Relaxed structures from a DFT study of these cases:
- an O vacancy with added H and F near the interface of orthorhombic Hf0.5Zr0.5O2(100) on amorphous SiO2
- an O vacancy near the interface of orthorhombic Hf0.5Zr0.5O2(100) on amorphous SiO2

They can include metastable forms and reference structures, such as a clean host or a free molecule. Learned potentials proposed many of the starting structures, and made any amorphous part.

A periodic cell (FHHf25O173Si37Zr25, charge +2), relaxed in r2SCAN:
262
Lattice="11.3069 0 0 0.0483 11.343 0 0 0 25.8547" pbc="T T T"
O 9.682 7.985 0.005
O 11.183 10.275 0.042
O 6.73 1.062 0.168
O 2.87 6.004 0.16
O 4.942 7.648 0.223
O 9.304 1.873 0.297
O 0.336 6.769 0.318
O 7.261 8.832 0.265
O 4.866 4.095 0.418
O 2.446 10.911 0.38
Zr 2.434 1.835 0.945
Zr 9.116 4.111 0.938
Hf 1.091 4.96 0.921
Hf 3.551 9.275 1.028
Zr 11.293 8.6 1.18
Zr 4.645 5.833 1.277
Zr 6.831 10.687 1.271
Hf 10.471 0.603 1.436
Hf 5.92 2.765 1.364
Hf 8.232 7.39 1.397
O 4.258 1.582 1.796
O 10.922 3.679 1.831
O 8.799 10.727 1.756
O 6.595 6.183 1.859
O 1.861 8.441 1.886
O 7.698 3.316 2.44
O 5.333 10.089 2.43
O 0.942 1.084 2.474
O 2.039 3.405 2.452
O 8.903 5.601 2.588
O 9.916 7.922 2.56
O 3.23 5.585 2.67
O 4.17 7.921 2.657
O 11.046 10.227 2.695
O 6.498 1.02 2.756
O 0.713 6.12 2.944
O 5.3 4.007 3.027
O 7.489 8.654 2.989
O 9.794 1.608 3.126
O 3.019 10.724 3.063
Zr 4.606 0.506 3.62
Zr 0.272 2.847 3.608
Zr 7.063 5.108 3.641
Zr 2.427 7.326 3.603
Zr 9.269 9.696 3.71
Hf 7.958 1.812 4.018
Hf 3.436 4.072 4.012
Hf 10.314 6.297 4.001
Hf 5.648 8.59 3.962
Hf 1.262 10.88 3.984
O 3.503 1.977 4.491
O 10.342 4.235 4.528
O 5.823 6.528 4.478
O 1.247 8.788 4.513
O 8.091 11.095 4.548
O 0.519 1.28 5.055
O 7.307 3.553 5.077
O 2.761 5.809 5.127
O 9.578 8.089 5.063
O 5.07 10.34 5.074
O 1.684 3.55 5.245
O 8.473 5.828 5.224
O 3.942 8.086 5.274
O 10.709 10.383 5.283
O 6.179 1.297 5.351
O 4.688 4.245 5.733
O 0.184 6.516 5.73
O 6.96 8.811 5.705
O 9.174 2.012 5.78
O 2.47 11.071 5.755
Zr 2.321 1.796 6.286
Zr 9.123 4.083 6.286
Zr 4.588 6.34 6.266
Zr 0.079 8.628 6.257
Zr 6.86 10.893 6.285
Hf 10.385 0.634 6.604
Hf 1.373 5.128 6.639
Hf 8.137 7.419 6.576
Hf 3.667 9.677 6.624
Hf 5.877 2.883 6.662
O 6.446 6.225 7.116
O 4.149 1.737 7.246
O 10.96 3.968 7.19
O 1.931 8.57 7.154
O 8.686 10.843 7.194
O 0.836 1.129 7.629
O 7.639 3.438 7.739
O 3.151 5.653 7.697
O 9.892 7.962 7.661
O 5.43 10.24 7.75
O 11.047 10.211 7.841
O 8.808 5.688 7.856
O 4.289 7.981 7.879
O 6.541 1.163 7.996
O 2.006 3.388 7.957
O 0.76 6.275 8.346
O 5.26 3.97 8.437
O 7.523 8.55 8.356
O 3.085 10.821 8.409
O 9.783 1.753 8.459
Zr 6.963 5.234 8.902
Zr 2.496 7.423 8.852
Zr 9.212 9.751 8.866
Zr 4.756 0.65 8.975
Zr 0.184 2.9 8.957
Hf 1.226 10.851 9.129
Hf 10.227 6.437 9.183
Hf 7.944 1.946 9.343
Hf 3.44 4.054 9.326
Hf 5.715 8.709 9.291
O 5.709 6.644 9.684
O 1.242 8.789 9.708
O 10.365 4.402 9.878
O 3.561 1.976 10.037
O 8.279 11.283 9.997
O 0.643 1.221 10.151
O 2.744 5.823 10.252
O 9.644 8.18 10.267
O 7.319 3.716 10.426
O 8.432 6.002 10.412
O 10.709 10.406 10.369
O 5.005 10.453 10.456
O 6.208 1.449 10.632
O 1.624 3.537 10.647
O 3.871 8.215 10.553
O 7.027 9 10.942
O 0.11 6.637 11.035
O 4.686 4.323 11.056
O 2.251 10.846 11.125
O 9.178 2.226 11.168
Zr 4.484 6.397 11.439
Zr 0.091 8.738 11.41
Zr 2.193 1.584 11.522
Zr 9.046 4.305 11.524
Hf 10.045 0.466 11.682
Zr 6.846 11.001 11.701
Hf 1.235 5.251 11.838
Hf 8.24 7.58 11.84
Hf 3.662 9.676 12.043
Hf 5.932 3.066 12.091
O 6.402 6.423 12.156
F 1.951 8.397 12.326
O 10.878 4.006 12.545
O 8.544 11.141 12.644
O 0.295 1.487 12.656
O 3 5.872 12.806
O 9.9 8.212 12.872
O 3.475 0.819 12.991
O 8.784 5.844 13.011
O 11.043 10.321 12.95
O 6.127 1.291 13.138
O 4.631 7.83 13.128
O 7.437 3.857 13.238
O 5.266 10.386 13.165
O 1.907 3.274 13.288
Si 0.286 2.887 13.45
O 4.51 3.356 13.54
O 7.309 8.339 13.523
Si 6.111 7.304 13.566
Si 4.866 0.525 13.815
O 0.817 5.902 13.766
Si 10.338 9.291 14.023
Si 7.801 5.2 14.167
O 2.647 9.93 14.222
Si 2.3 6.128 14.309
H 2.372 10.853 14.335
Si 3.177 3.497 14.401
O 6.469 6.082 14.61
O 0.315 8.668 14.788
O 11.046 2.689 14.901
O 2.611 7.482 15.129
O 9.226 9.619 15.136
O 2.929 4.9 15.155
Si 1.834 8.88 15.249
O 4.781 0.679 15.43
O 2.874 2.334 15.487
O 8.672 5.008 15.502
O 0.42 0.283 15.974
Si 11.088 1.756 16.225
Si 4.123 1.842 16.403
O 9.529 7.362 16.444
O 5.067 3.167 16.535
O 9.543 1.524 16.623
Si 9.207 8.947 16.639
Si 9.417 5.773 16.742
O 1.77 9.525 16.727
O 10.813 4.999 17.03
Si 0.542 10.504 17.183
O 0.573 2.629 17.324
O 7.515 3.052 17.296
O 7.784 9.151 17.422
O 10.453 9.69 17.39
Si 6.066 3.577 17.755
O 3.688 1.392 17.893
Si 8.71 2.148 17.864
Si 11.096 3.811 18.12
O 6.127 5.151 18.145
O 8.662 5.574 18.136
O 0.813 0.004 18.516
O 8.076 0.929 18.692
O 9.747 3.087 18.693
Si 7.077 8.913 18.903
O 5.583 2.736 19.044
Si 7.354 5.806 19.024
O 5.465 9.06 19.184
O 0.68 4.338 19.327
O 7.319 7.379 19.297
Si 4.275 1.844 19.367
O 1.299 6.904 19.688
O 7.804 9.945 19.908
Si 8.447 0.053 19.996
Si 0.318 10.948 19.997
O 0.568 9.371 20.058
O 10.072 11.245 20.103
O 4.733 0.529 20.155
O 3.308 2.658 20.395
O 7.486 5.055 20.438
Si 1.173 5.438 20.372
O 3.094 8.739 20.425
Si 1.561 8.236 20.578
Si 4.701 8.791 20.616
O 2.635 5.094 20.934
O 1.002 0.437 21.146
O 5.093 4.362 21.198
O 7.973 0.87 21.277
O 5.203 7.432 21.348
Si 3.583 3.907 21.432
Si 4.705 0.151 21.737
Si 6.592 4.608 21.707
O 0.18 5.526 21.653
O 5.092 9.926 21.711
O 1.075 7.943 22.102
O 7.224 3.247 22.28
O 3.273 0.398 22.383
Si 7.239 1.652 22.446
Si 1.705 0.644 22.569
O 5.748 1.05 22.581
O 6.504 5.757 22.849
Si 0.45 6.619 22.823
Si 5.473 7.009 22.891
O 3.399 3.668 23.033
O 1.413 2.125 23.158
O 4.091 6.674 23.653
O 10.398 6.77 23.681
O 6.181 8.208 23.749
O 1.23 10.915 23.68
O 8.102 1.385 23.797
O 1.606 6.194 23.859
Si 2.528 2.845 24.126
Si 2.822 6.93 24.652
O 3.325 1.729 24.972
O 2.651 8.461 25.161
Si 5.888 8.67 25.247
Si 7.929 1.895 25.289
Si 10.188 6.439 25.264
Si 1.139 11.099 25.264
O 1.882 3.578 25.483
O 10.684 4.785 25.516
O 5.212 10.095 25.639
O 7.436 3.398 25.653
O 0.598 1.225 25.797
O 8.642 5.893 25.821

A periodic cell (FHHf25O173Si37Zr25, charge +2), relaxed in r2SCAN:
262
Lattice="11.3069 0 0 0.0483 11.343 0 0 0 25.8547" pbc="T T T"
O 11.181 10.282 0.027
O 6.724 1.069 0.157
O 2.862 6.009 0.159
O 4.937 7.653 0.209
O 7.256 8.839 0.243
O 9.3 1.885 0.289
O 0.325 6.775 0.308
O 4.863 4.106 0.401
O 2.443 10.917 0.364
Zr 2.427 1.844 0.928
Zr 9.108 4.12 0.924
Hf 1.08 4.964 0.902
Hf 3.547 9.28 1.007
Zr 11.286 8.608 1.166
Hf 5.914 2.775 1.348
Zr 4.641 5.84 1.269
Zr 6.826 10.691 1.255
Hf 10.467 0.612 1.422
Hf 8.226 7.401 1.38
O 8.795 10.737 1.74
O 4.252 1.594 1.777
O 10.913 3.692 1.818
O 6.59 6.196 1.846
O 1.854 8.454 1.87
O 7.691 3.327 2.423
O 2.033 3.42 2.432
O 5.32 10.101 2.405
O 0.936 1.096 2.459
O 9.907 7.933 2.545
O 8.897 5.613 2.574
O 4.162 7.933 2.64
O 6.493 1.028 2.743
O 3.228 5.599 2.666
O 11.039 10.238 2.686
O 0.708 6.134 2.933
O 5.293 4.021 3.009
O 7.481 8.677 2.965
O 9.79 1.62 3.111
O 3.009 10.74 3.055
Zr 4.597 0.519 3.603
Zr 0.267 2.858 3.594
Zr 7.058 5.12 3.626
Zr 2.418 7.34 3.588
Zr 9.263 9.706 3.699
Hf 5.64 8.607 3.941
Hf 7.954 1.823 4.002
Hf 3.429 4.085 3.999
Hf 10.308 6.31 3.987
Hf 1.254 10.893 3.975
O 3.496 1.992 4.473
O 10.334 4.247 4.512
O 5.82 6.545 4.462
O 1.24 8.8 4.502
O 8.094 11.109 4.538
O 0.51 1.294 5.042
O 9.573 8.101 5.045
O 7.302 3.565 5.058
O 2.755 5.826 5.12
O 5.066 10.354 5.05
O 1.678 3.566 5.231
O 8.465 5.841 5.21
O 6.179 1.309 5.338
O 3.938 8.104 5.258
O 10.707 10.392 5.286
O 4.685 4.263 5.716
O 0.177 6.529 5.72
O 6.957 8.828 5.681
O 2.463 11.088 5.744
O 9.169 2.024 5.769
Zr 4.585 6.36 6.245
Zr 2.315 1.812 6.274
Zr 9.117 4.095 6.267
Zr 0.077 8.636 6.252
Zr 6.856 10.904 6.271
Hf 10.376 0.645 6.601
Hf 5.864 2.895 6.643
Hf 1.374 5.146 6.629
Hf 8.127 7.438 6.558
Hf 3.659 9.695 6.605
O 6.435 6.247 7.102
O 1.931 8.578 7.141
O 4.143 1.751 7.218
O 10.955 3.997 7.176
O 8.679 10.857 7.195
O 0.831 1.141 7.619
O 9.881 7.973 7.638
O 7.625 3.46 7.718
O 3.158 5.671 7.693
O 5.414 10.26 7.714
O 8.789 5.7 7.836
O 2.005 3.409 7.942
O 4.295 8.004 7.864
O 11.03 10.228 7.864
O 6.54 1.176 7.988
O 0.767 6.292 8.335
O 7.512 8.58 8.337
O 9.775 1.786 8.442
O 5.252 3.981 8.427
O 3.073 10.829 8.409
Zr 2.528 7.434 8.841
Zr 0.184 2.914 8.936
Zr 6.94 5.263 8.891
Zr 9.192 9.756 8.869
Zr 4.756 0.66 8.966
Hf 10.221 6.423 9.137
Hf 1.221 10.859 9.134
Hf 7.927 1.997 9.312
Hf 3.438 4.07 9.325
Hf 5.692 8.752 9.293
O 5.695 6.67 9.681
O 1.234 8.781 9.669
O 10.342 4.402 9.849
O 8.289 0.003 10.003
O 3.546 1.986 10.013
O 0.619 1.23 10.135
O 9.663 8.16 10.227
O 2.737 5.844 10.256
O 7.311 3.757 10.41
O 8.421 6.03 10.397
O 10.714 10.376 10.432
O 5.089 10.495 10.391
O 6.216 1.491 10.623
O 1.619 3.545 10.636
O 3.871 8.258 10.572
O 7.079 9.038 10.906
O 4.682 4.343 11.048
O 0.082 6.601 11.02
O 9.151 2.276 11.144
O 2.203 10.831 11.149
Zr 0.121 8.658 11.339
Zr 4.473 6.443 11.439
Zr 2.199 1.577 11.505
Zr 9.041 4.353 11.508
Hf 9.976 0.53 11.597
Zr 6.827 11.033 11.683
Hf 1.256 5.242 11.84
Hf 8.232 7.616 11.814
Hf 5.931 3.092 12.083
O 6.407 6.461 12.143
Hf 3.572 9.691 12.246
F 1.911 8.256 12.269
O 10.872 4.004 12.53
O 0.269 1.478 12.633
O 8.569 11.131 12.618
O 3.02 5.845 12.818
O 9.898 8.375 12.818
O 3.537 0.835 12.903
O 8.811 5.903 13.009
O 6.156 1.311 13.129
O 4.634 7.836 13.15
O 11.078 10.444 13.141
O 7.454 3.905 13.207
O 5.302 10.403 13.165
O 1.899 3.253 13.27
Si 0.273 2.879 13.435
O 4.509 3.351 13.537
O 7.319 8.366 13.507
Si 6.123 7.327 13.563
H 0.533 10.881 13.559
Si 4.884 0.545 13.803
O 0.824 5.886 13.757
O 2.646 9.854 14.043
Si 10.342 9.241 14.109
Si 7.826 5.233 14.154
Si 2.305 6.111 14.321
Si 3.169 3.477 14.392
O 6.496 6.109 14.605
O 0.36 8.642 14.769
O 11.036 2.668 14.887
Si 1.935 8.91 15.14
O 2.907 4.866 15.16
O 2.617 7.443 15.154
O 9.228 9.575 15.196
O 4.807 0.703 15.414
O 2.863 2.311 15.469
O 8.688 5.008 15.489
O 0.365 0.258 15.945
Si 11.051 1.732 16.213
Si 4.115 1.839 16.39
O 5.036 3.182 16.538
O 9.572 7.33 16.465
O 9.501 1.52 16.601
O 1.854 9.56 16.627
Si 9.26 8.907 16.706
Si 9.426 5.742 16.751
O 10.808 4.95 17.039
Si 0.616 10.477 17.141
O 0.543 2.577 17.328
O 7.49 3.059 17.282
O 10.543 9.635 17.395
O 7.848 9.122 17.49
Si 8.67 2.135 17.85
Si 6.044 3.586 17.752
O 3.687 1.379 17.88
Si 11.076 3.762 18.131
O 8.652 5.559 18.134
O 6.119 5.157 18.158
O 0.954 11.296 18.486
O 8.022 0.918 18.674
O 9.716 3.054 18.692
O 5.574 2.734 19.038
Si 7.356 5.792 19.041
Si 7.106 8.894 18.955
O 5.487 9.034 19.191
O 0.656 4.288 19.341
Si 4.271 1.831 19.352
O 7.35 7.36 19.355
O 1.246 6.874 19.668
Si 8.461 0.062 19.974
O 7.81 9.951 19.955
Si 0.339 10.935 19.95
O 10.094 11.267 19.968
O 4.734 0.514 20.136
O 0.545 9.355 20.066
O 3.301 2.645 20.38
O 7.489 5.016 20.441
Si 1.152 5.41 20.363
O 3.078 8.689 20.364
Si 1.541 8.207 20.551
Si 4.679 8.757 20.597
O 2.629 5.087 20.9
O 0.991 0.422 21.125
O 5.084 4.354 21.187
O 8.057 0.896 21.271
O 5.183 7.405 21.34
Si 3.572 3.9 21.41
Si 4.697 0.13 21.715
Si 6.582 4.587 21.707
O 0.178 5.495 21.658
O 5.032 9.896 21.698
O 1.089 7.912 22.084
O 7.197 3.224 22.292
O 3.273 0.426 22.362
Si 7.261 1.628 22.433
Si 1.698 0.645 22.545
O 5.786 0.983 22.547
O 6.496 5.743 22.843
Si 0.45 6.602 22.815
Si 5.463 6.994 22.883
O 3.38 3.669 23.011
O 1.396 2.124 23.136
O 4.085 6.66 23.651
O 10.396 6.774 23.666
O 6.172 8.2 23.731
O 1.234 10.916 23.663
O 8.11 1.37 23.794
O 1.599 6.181 23.86
Si 2.51 2.846 24.105
Si 2.815 6.926 24.645
O 3.312 1.734 24.952
O 2.645 8.46 25.144
Si 10.18 6.447 25.249
Si 5.881 8.673 25.227
Si 1.137 11.105 25.247
Si 7.927 1.898 25.278
O 1.869 3.583 25.462
O 10.674 4.792 25.499
O 7.432 3.403 25.634
O 5.206 10.099 25.615
O 0.593 1.23 25.78
O 8.634 5.903 25.807
O 9.676 7.995 25.842

A periodic cell (FHHf25O173Si37Zr25, charge +1, net moment 1 μB), relaxed in r2SCAN:
262
Lattice="11.3069 0 0 0.0483 11.343 0 0 0 25.8547" pbc="T T T"
O 11.172 10.271 0
O 6.719 1.065 0.13
O 2.861 6.003 0.13
O 4.93 7.65 0.2
O 7.248 8.837 0.233
O 9.293 1.885 0.28
O 0.327 6.775 0.287
O 2.429 10.913 0.344
O 4.857 4.104 0.373
Zr 2.411 1.834 0.923
Zr 9.101 4.119 0.916
Hf 1.079 4.968 0.909
Hf 3.537 9.286 1.017
Zr 11.278 8.604 1.152
Zr 6.816 10.692 1.243
Hf 5.899 2.771 1.328
Zr 4.63 5.832 1.257
Hf 10.456 0.601 1.407
Hf 8.216 7.393 1.367
O 8.784 10.728 1.716
O 4.242 1.585 1.755
O 10.905 3.686 1.802
O 6.582 6.185 1.824
O 1.845 8.44 1.852
O 0.924 1.082 2.438
O 7.676 3.316 2.404
O 2.015 3.404 2.415
O 5.312 10.083 2.39
O 9.898 7.922 2.528
O 3.194 5.581 2.629
O 8.882 5.603 2.555
O 4.148 7.915 2.632
O 6.477 1.018 2.714
O 11.027 10.227 2.661
O 0.688 6.121 2.91
O 5.274 4.02 2.977
O 7.471 8.657 2.951
O 2.999 10.719 3.013
O 9.776 1.608 3.089
Zr 4.588 0.505 3.59
Zr 0.249 2.846 3.584
Zr 7.044 5.109 3.615
Zr 2.406 7.324 3.583
Zr 9.252 9.694 3.687
Hf 5.632 8.586 3.935
Hf 7.938 1.809 3.985
Hf 3.411 4.073 3.98
Hf 10.291 6.298 3.978
Hf 1.246 10.876 3.956
O 3.472 1.977 4.429
O 5.803 6.525 4.44
O 10.317 4.234 4.491
O 1.226 8.786 4.478
O 8.068 11.092 4.503
O 0.494 1.276 5.018
O 7.281 3.55 5.036
O 9.553 8.088 5.03
O 5.046 10.334 5.028
O 2.733 5.806 5.09
O 1.659 3.55 5.204
O 8.452 5.826 5.193
O 3.925 8.075 5.246
O 6.161 1.292 5.296
O 10.693 10.379 5.251
O 9.152 2.006 5.739
O 4.664 4.243 5.686
O 0.158 6.517 5.695
O 6.941 8.808 5.664
O 2.451 11.066 5.709
Zr 4.56 6.332 6.248
Zr 0.055 8.627 6.239
Zr 2.302 1.795 6.255
Zr 9.095 4.077 6.262
Zr 6.83 10.893 6.256
Hf 10.365 0.631 6.58
Hf 5.846 2.872 6.626
Hf 1.341 5.125 6.613
Hf 8.109 7.419 6.553
Hf 3.638 9.668 6.595
O 4.134 1.719 7.15
O 6.418 6.229 7.08
O 1.905 8.547 7.116
O 8.669 10.827 7.14
O 10.924 3.967 7.153
O 0.821 1.127 7.596
O 9.868 7.957 7.628
O 7.613 3.428 7.7
O 3.116 5.655 7.658
O 5.402 10.219 7.684
O 8.769 5.684 7.823
O 11.038 10.216 7.818
O 6.508 1.16 7.945
O 1.962 3.397 7.902
O 4.258 7.973 7.86
O 0.725 6.276 8.314
O 7.498 8.552 8.323
O 9.75 1.735 8.415
O 5.228 3.978 8.379
O 3.05 10.792 8.361
Zr 2.468 7.421 8.837
Zr 9.184 9.754 8.833
Zr 4.717 0.628 8.949
Zr 0.16 2.88 8.94
Zr 6.929 5.218 8.876
Hf 1.213 10.87 9.126
Hf 10.191 6.411 9.154
Hf 7.907 1.928 9.309
Hf 3.403 4.024 9.285
Hf 5.69 8.705 9.268
O 5.691 6.631 9.659
O 1.229 8.811 9.693
O 3.496 1.968 9.832
O 10.315 4.377 9.832
O 8.196 11.254 9.916
O 0.601 1.22 10.129
O 2.706 5.817 10.219
O 9.603 8.168 10.23
O 10.671 10.406 10.336
O 7.276 3.696 10.385
O 8.402 5.982 10.39
O 5.035 10.425 10.374
O 3.842 8.181 10.534
O 6.16 1.437 10.608
O 1.592 3.542 10.613
O 7.003 8.967 10.938
O 4.639 4.315 11.004
O 0.056 6.609 10.989
O 9.156 2.206 11.113
O 2.353 10.883 11.148
Zr 4.453 6.368 11.405
Zr 11.333 8.713 11.363
Zr 2.222 1.611 11.532
Zr 8.999 4.273 11.497
Hf 10.066 0.479 11.664
Zr 6.797 10.989 11.651
Hf 1.212 5.247 11.81
Hf 8.207 7.552 11.826
Hf 5.818 3.042 12.06
O 6.376 6.38 12.134
Hf 3.586 9.556 12.117
F 1.87 8.268 12.239
O 10.856 3.991 12.505
O 8.51 11.167 12.57
O 0.286 1.485 12.671
O 2.976 5.846 12.79
O 9.867 8.189 12.857
O 11.006 10.301 12.89
O 8.752 5.807 12.991
O 6.039 1.278 13.133
O 4.614 7.781 13.111
O 5.203 10.394 13.146
O 7.405 3.81 13.209
O 1.893 3.29 13.302
O 3.319 0.811 13.359
Si 0.273 2.897 13.438
Si 6.088 7.245 13.55
O 7.275 8.293 13.522
O 4.514 3.416 13.602
O 0.78 5.903 13.73
H 2.754 0.081 13.802
Si 4.883 0.483 13.916
Si 10.34 9.277 13.991
O 2.668 9.881 13.998
Si 7.773 5.144 14.14
Si 2.26 6.139 14.289
Si 3.156 3.523 14.422
O 6.441 6.025 14.594
O 0.332 8.695 14.739
O 11.015 2.733 14.892
O 2.582 7.489 15.091
Si 1.895 8.957 15.079
O 9.23 9.615 15.111
O 2.865 4.92 15.168
O 4.852 0.694 15.523
O 2.887 2.365 15.529
O 8.653 4.99 15.482
O 0.363 0.315 15.93
Si 11.05 1.78 16.199
Si 4.133 1.878 16.436
O 9.538 7.351 16.402
O 9.503 1.569 16.608
O 5.058 3.215 16.574
Si 9.252 8.94 16.611
O 1.847 9.609 16.573
Si 9.406 5.766 16.706
O 10.799 4.992 17.012
Si 0.597 10.508 17.092
O 0.547 2.621 17.318
O 7.503 3.107 17.318
O 10.524 9.662 17.339
O 7.843 9.152 17.429
Si 6.057 3.627 17.783
O 3.693 1.426 17.924
Si 8.691 2.184 17.863
Si 11.088 3.815 18.108
O 8.655 5.597 18.111
O 6.117 5.201 18.175
O 0.938 11.309 18.454
O 8.047 0.964 18.685
O 9.739 3.106 18.701
Si 7.123 8.928 18.903
Si 7.372 5.834 19.031
O 5.589 2.778 19.075
O 5.504 9.064 19.17
O 0.687 4.345 19.304
O 7.371 7.403 19.333
Si 4.29 1.868 19.386
O 1.302 6.912 19.662
O 7.836 9.974 19.906
Si 0.356 10.958 19.928
Si 8.479 0.084 19.966
O 10.111 11.296 19.992
O 0.565 9.379 20.053
O 4.762 0.545 20.152
Si 1.175 5.448 20.347
O 3.319 2.665 20.422
O 7.503 5.061 20.435
O 3.105 8.741 20.384
Si 1.569 8.245 20.552
Si 4.714 8.789 20.588
O 2.634 5.106 20.919
O 1.031 0.444 21.093
O 5.092 4.394 21.203
O 8.042 0.888 21.271
O 5.205 7.428 21.324
Si 3.584 3.931 21.438
O 0.175 5.537 21.623
Si 4.721 0.147 21.727
Si 6.599 4.617 21.699
O 5.092 9.92 21.689
O 1.092 7.944 22.077
O 7.217 3.246 22.262
O 3.288 0.403 22.368
Si 7.268 1.651 22.428
Si 1.714 0.653 22.529
O 5.787 1.022 22.566
O 6.516 5.77 22.839
Si 0.452 6.626 22.798
Si 5.47 7.012 22.872
O 3.395 3.695 23.036
O 1.42 2.136 23.112
O 4.087 6.672 23.625
O 1.222 10.929 23.638
O 10.398 6.778 23.652
O 6.167 8.218 23.724
O 8.127 1.395 23.779
O 1.605 6.193 23.83
Si 2.516 2.853 24.109
Si 2.818 6.934 24.628
O 3.309 1.73 24.945
O 2.646 8.465 25.129
Si 10.18 6.443 25.237
Si 5.869 8.675 25.225
Si 1.125 11.101 25.226
Si 7.924 1.902 25.27
O 1.862 3.578 25.462
O 10.673 4.792 25.49
O 7.425 3.404 25.619
O 5.195 10.101 25.609
O 0.58 1.225 25.758
O 8.63 5.897 25.787
O 9.669 7.987 25.828
